Computed values

When F at the Σ3 STGB (boundary plane (111), tilt axis [1$\bar{1}$0]) in bcc W (interstitial site, solute coverage 1.44 atoms/nm²) is calculated with r²SCAN + Landauer transport (remark: this method missed its lab check on pure metals' clean boundaries; may not be converged), the specific resistance added to the clean boundary's is -0.12 fΩ m², the specific resistance is 1.35 fΩ m², the mean electron reflection probability is 53.3 % and the Landauer conductance per area is 0.3948 ×10¹⁵ S/m².

We ran r²SCAN on a Ga atom (bonded to 4 O; 3.83 Å from the defect) at an O vacancy (charge 0; the missing O was bonded to 3 Ga; nearest metals Ga at 1.5 Å, Ga at 1.6 Å, Ga at 2.4 Å, In at 3.4 Å and Ga at 3.4 Å) in amorphous In-Ga oxide (In:Ga = 1:1) (remark: such values missed their lab check; a learned potential made the glass) and found that its quadrupole coupling C_Q of ⁷¹Ga is 13.5 MHz and its field-gradient asymmetry η is 0.67.

When the band of the C-H stretch of CH bonded to two C and two Ru (one mode per cell) at the reacting site after the step RuCp2 → C10H9Ru* + H* (RuCp2 dissociates at a C-H bond of a ring) on Ru(0001) + 1/4 ML O (hcp hollows, 2×2) (1.0 nm² per periodic cell) is calculated with r²SCAN+rVV10 (remark: such values missed their lab check in r2SCAN+rVV10; the product may have lower forms), the harmonic wavenumber is 3062 cm-1, the anharmonic wavenumber (Morse estimate) is 2923 cm-1 and the harmonic wavenumber with D in place of H is 2262 cm-1.

We ran rev-vdW-DF2 on an ordered monolayer of the carboxylic acid C13H26O2 (R-COOH → RCOO* + H*, R = dodecyl, H* on a surface anion) on bare MgO(100) (4.55 molecules per nm², 2 per cell) (remark: this kind of calculation missed its lab check) and found that its monolayer thickness (from the uncoated surface's top atom to the molecules', not counting H) is 15.0 Å.

When the Ga–Mg complex (Ga$_\text{In}$–Mg$_\text{In}$) in cubic diindium trioxide (charge 0, spin 1/2, on the In site with 6 O at a mean 2.18 Å and the In site with 6 O at a mean 2.19 Å, about C1 symmetry, nucleus: In with 6 O at 2.13 to 2.29 Å, 4.7 Å from the atom with the most spin) is calculated with r²SCAN on HSE06 geometries (remark: a lower, rearranged state exists), the quadrupole coupling eQVzz/h of ¹¹⁵In is -83.3 MHz and the net spin on the atom (in its Voronoi cell) is 0.001 electrons.

When a C atom (in C5H7O2; bonded to O and 2 C; one of 2 alike) of reacted acetylacetone (enol) (split into C5H7O2 (on Hf) and H (on O)) on bare non-crystalline HfO$_2$ (coverage = 0.84/nm2) is calculated with r²SCAN ΔSCF on r²SCAN+rVV10 geometries (remark: not checked against measurements; one small patch, and a learned potential made the glass; other products may be lower), the initial-state part of the C 1s shift (relative to C bonded to O and 2 C in gaseous Hacac, C-O 1.25 Å, C-C 1.43 to 1.50 Å) is 1.64 eV.

We ran harmonic transition-state theory on RPBE//rev-vdW-DF2 on CH$_2$OH* dissociation to CH$_2$* and OH* on the Si termination of ZrSi$_2$(021) (c < a < b setting) and found that its log10 of the forward rate constant in s⁻¹ (200 °C) is 3.1, its log10 of the forward rate constant in s⁻¹ (300 °C) is 5.0, its log10 of the forward rate constant in s⁻¹ (400 °C) is 6.3 and its log10 of the backward rate constant in s⁻¹ (300 °C, per site at unit coverages) is -6.3.

We ran RPBE//r²SCAN+rVV10 on a neutral Zn atom on In's site in bare A face of InP(111) reconstructed with 2×2 periodicity (in-plane supercell area 1.80 nm²) (remark: r2SCAN+rVV10 missed its lab check; a carrier lies partly on the slab's underside) and found that its segregation energy from the fifth atomic layer to the top atomic layer (negative if favourable) is -0.13 eV and its segregation energy from the fifth atomic layer to the third atomic layer (negative if favourable) is -0.04 eV.

We ran r²SCAN+rVV10 on ZrO$_2$ (polar orthorhombic Pca2₁) doped with Ga on 6.25% of the cation sublattice and charge-balanced by vacancies on 1.56% of O sites ((111) film, 0% biaxial strain, Zr$_{30}$Ga$_2$O$_{63}$ SQS cell, homogeneous polarization switching with polar and spacer layers interchanged) and found that its mean travel of the anions relative to the cations is 0.453 Å and its effective charge of an anion over its travel is -1.97 e.

When W on Hf's site next to interstitial H in HfZrO4 (Pc) (polar orthorhombic phase, Hf and Zr in alternate (001) planes, charge 0, C1 symmetry, local vibrational mode: the highest of 3, mainly a stretch of W-H) is calculated with RPBE at r²SCAN's lattice, the harmonic wavenumber is 2011 cm-1.

When In diffusing by the vacancy mechanism in titanium(IV) carbide (TiC) (No. 225) (substitutional on the C site, paired with a C vacancy, chemical potentials limited by the elemental phases or spontaneous vacancy formation, competing compounds neglected) is calculated with PBEsol on r²SCAN geometries (remark: the same calculation in r2SCAN missed its lab check; diffusion in real samples may be far faster), the activation energy of diffusion with equilibrium vacancies (Ti-rich) is 2.95 eV and the activation energy of diffusion with equilibrium vacancies (C-rich) is 3.61 eV.

When the S–F complex (S$_\text{C}$–F$_\text{i}$) in 4H-carborundum (No. 186) (4H polytype, charge state +1, point group Cs) is calculated with r²SCAN (remark: further local modes may be missing), the mean distance from F to 3 Si neighbours (for the defect's F) is 1.924 Å and the net spin moment is 0 μB.

We ran PBEsol on the band of the antisymmetric Ru-O stretch of O bonded to three Cu and Ru (mixed with the symmetric Cu-O stretch of O bonded to three Cu; antisymmetric Cu-O stretch of O bonded to three Cu and Ru; one mode per cell) at the reacting site after the step RuO4 → RuO3* + O* on Cu(111) with no preadsorbed species (0.9 nm² per periodic cell) (remark: such values missed their lab check in r2SCAN+rVV10; the product may have lower forms) and found that its harmonic wavenumber is 533 cm-1.

When the cleavage of the Si-N bond in Si(NH$_2$)$_3$-N(SiH$_3$)$_2$ (Si3N4 cluster model) by aqueous HF in the presence of H$_3$PO$_4$ (3 additional explicit solvent waters, etchant standard state 1 mol/L, etchant pieces together from the start, second alternative route, associative) is calculated with r²SCAN-D4/SMD//B3LYP-D4 (remark: this method missed its lab check; rough, as a constrained structure stands in for a saddle; ωB97M-V's Si-N barriers are far below those from measured etch rates), the Gibbs energy barrier at 25 °C (largest rise from the reactants or any minimum reached first) is 113.5 kJ/mol.

When a C atom (bonded to 2 C and N) of intact adsorbed aniline on AlN(0001) with 3/4 ML of F (1 ML = one per top-layer Al atom) (coverage = 1.00/nm2) is calculated with HSE06 ΔSCF on r²SCAN+rVV10 geometries (remark: its lab check passed, but had no case like this; the slab has an unscreened polarization field; the slab's own field lowers the top's lines by roughly 0.55 eV against the substrate's; a bond of the surface opens), the core-level C 1s binding energy (from the vacuum level of the adsorbate-free surface, calibrated to one measured line) is 292.91 eV.

When a 6-atom Nb cluster on α-cristobalite SiO2(101) with 4.9 F per nm² (lowest form found, unreacted with the surface) is calculated with r²SCAN+rVV10 (remark: this method missed its lab check; rests on an intact structure that is metastable against reacting with the surface), the binding energy per atom against isolated adatoms (positive if bound) is 3.61 eV, the energy to detach one atom as an isolated adatom is 4.55 eV, the energy per atom relative to the bulk metal is 2.71 eV, the binding energy per atom against free atoms (positive if bound) is 4.05 eV, the energy to split into adsorbed clusters of 4 and 2 atoms is 5.35 eV and the energy to split into adsorbed clusters of 3 and 3 atoms is 5.39 eV.

When a surface O atom (bonded to 3 La, and to Hf of the adsorbate; 1.0 Å below the adsorbate-free surface's top heavy atom) beside the adsorbed product of the step O-Hf(C5H5)(NMe2)2* + H2O → O-Hf(C5H5)(NMe2)(OH)* + HNMe2 (earlier: HfCp(NMe2)3 binds at O-H and loses NMe2 as HNMe2) on hydroxylated (0001) slab of hexagonal La$_2$O$_3$ (OH coverage: 10.0 nm⁻²) (coverage = 0.83/nm2) is calculated with r²SCAN ΔSCF on r²SCAN+rVV10 geometries (remark: its lab check passed, but had no case like this; one of several forms of this termination; the surface is metastable, as it has a lower form; the product may have lower forms; a little less sure, as it converged slowly), the core-level O 1s binding energy (from the vacuum level of the adsorbate-free surface, calibrated to one measured line) is 532.62 eV.

We ran RPBE on r²SCAN geometries on Ru migration by the vacancy mechanism in RuSi (Pm-3m) (self-diffusion, rich limits set by the pure elements or spontaneous vacancies, ignoring other compounds) (remark: the same calculation in r2SCAN missed its lab check; sensitive to the numerical settings; diffusion in real samples may be far faster) and found that its activation energy of diffusion with equilibrium vacancies (Ru-rich) is 4.72 eV and its activation energy of diffusion with equilibrium vacancies (Si-rich) is 4.25 eV.

When CH3CH2OH adsorbed on Mo(110) precovered with 1.1 PhMe per nm² (slab cell with a surface area of 1.75 nm²) is calculated with rev-vdW-DF2 (remark: this method missed its lab check on clean surfaces; the clean surface's cell may differ in width), the change in adsorption energy from the clean surface (positive if weaker) is 0.09 eV.

When WCl$_5$ on pristine TiN(111) with an outermost Ti layer (coverage 1.08 per nm², reacted: split into W (on Ti) and 5 × Cl (on Ti), 5 W-Cl bonds opened) is calculated with vdW-DF2 (remark: the same calculation in r2SCAN+rVV10 missed its lab check; other products may be lower), the reactive adsorption energy from the gas (negative if exothermic) is -10.70 eV.

When the reaction 2 NiCp2(g) + 3 Al(C2H5)3(g) → Ni2Al3(s) + 4 CpH(g) + 9 C2H4(g) + 5/2 H2(g) is calculated with CCSD(T) with measured sublimation enthalpies and rev-vdW-DF2's formation energy of the solid, the reaction enthalpy at 298 K is 3.47 eV.

We ran HSE06 on Er at the Ta position in LiNbO3-type lithium metatantalate (remark: a charge may not be stable) and found that its highest stable charge is 4 e.

We ran optB86b-vdW on r²SCAN geometries on Ir at the Nb position in Nb$_4$N$_3$ (No. 139) (energetically preferred site among the inequivalent ones) (remark: not checked against measurements) and found that its solution energy (against bulk Ir and bulk Nb) is 3.14 eV.

We ran PBEsol on a single Co adatom at a close-packed step of Ag(100) (remark: the same calculation in r2SCAN+rVV10 missed its lab check on metal adatoms) and found that its adsorption energy at the step's foot, from the free atom (negative if bound) is -3.515 eV.